First-principles data

[PET-MAD-S 1.6 (machine-learned potential)] Ca2CuZn3 (space group R-3m, No. 166): G_VRH = 26.02 GPa, E_VRH = 67.45 GPa, C11 = 89.78 GPa, C12 = 40.09 GPa, C13 = 34.70 GPa, C33 = 97.17 GPa
[hybrid DFT (HSE06)] Ag2GeO3 (space group Cc): computed VBM–CBM gap = 1.87 eV; vs experiment: Ag2GeO3 (phase not stated): band gap 1.8 eV
[mBEEF] Ti3S (space group R-3c): computed VBM–CBM gap = 0.00 eV; vs experiment: Ti3S (phase not stated): band gap 0 eV (metallic, no gap)
[PET-OMat-S (machine-learned potential)] GaAl2BP4 (space group R3m, No. 160), (0001) biaxial strain, ε = -2.4%: total energy per atom referenced to zero strain = 12.82 meV/atom, average in-plane stress (σxx + σyy)/2 (tensile > 0) = -4.754 GPa